First-principles data

PBE run on Ga3Nb3N8 (Pm), Zn-on-Ga substitution (site 2 of 3), sublattice concentration 1/6 finished: substitution energy = 2.0 eV
SevenNet-0 (machine-learned potential) run on cubic La2O3, Y-on-La substitution (site 2 of 2), sublattice concentration 1/16 finished: substitution energy = 0.0 eV
r2SCAN run on galaxite (MnAl2O4), Ag-on-Mn substitution, sublattice concentration 1/8 finished: substitution energy = 4.7 eV
PBEsol run on Ta2TiC3 (I4/mmm), Mn-on-Ti substitution, sublattice concentration 1/5 finished: substitution energy = 3.2 eV
RPBE run on PtSTe (P-3m1), Bi-on-Te substitution, sublattice concentration 1/8 (remark: doubtful: it includes the strain energy of another functional's geometry) finished: substitution energy = 0.1 eV
r2SCAN run on Cd5S4Se (Cm), Mn-on-Cd substitution (site 3 of 5), sublattice concentration 1/15 (remark: doubtful: it includes the strain energy of another functional's geometry) finished: substitution energy = -0.5 eV
PBE run on Ge4Si (C2/m), Al-on-Ge substitution (site 2 of 4), sublattice concentration 1/24 (remark: doubtful) finished: substitution energy = 0.2 eV
r2SCAN run on Cu2TlTe2 (I4/mmm), Cd-on-Cu substitution, sublattice concentration 1/10 finished: substitution energy = -0.2 eV
PBE run on rock-salt KCl, Te-on-Cl substitution, sublattice concentration 1/16 (remark: doubtful: it includes the strain energy of another functional's geometry) finished: substitution energy = 3.8 eV
PBE run on PdTeSe (P3m1), S-on-Se substitution, sublattice concentration 1/9 finished: substitution energy = 0.2 eV
RPBE run on NaBi (P4/mmm), Zr substituting for Na, 1 in 16 (remark: doubtful: it includes the strain energy of another functional's geometry) finished: substitution energy = 0.1 eV
SevenNet-0 (machine-learned potential) run on CaAg (Cmcm), Cu-on-Ag substitution, sublattice concentration 1/12 finished: substitution energy = 0.5 eV
MACE-MPA-0 (machine-learned potential) run on HfZrN2 (Pm), O-on-N substitution (site 1 of 6), sublattice concentration 1/12 finished: substitution energy = -1.2 eV
PBE run on Cd2Hg2SeTe3 (P3m1), I-on-Se substitution, sublattice concentration 1/4 (remark: doubtful: it includes the strain energy of another functional's geometry) finished: substitution energy = -0.2 eV
PET-OMat-S (machine-learned potential) run on ScAlO3 (R3c), Sn-on-Al substitution, sublattice concentration 1/8 finished: substitution energy = 5.1 eV
PBE run on Ti3Co3GeSi2 (P-6), Sb substituting for Si (next to 3 Co and 6 Ti), 1 in 6 (remark: doubtful: it includes the strain energy of another functional's geometry) finished: substitution energy = 1.8 eV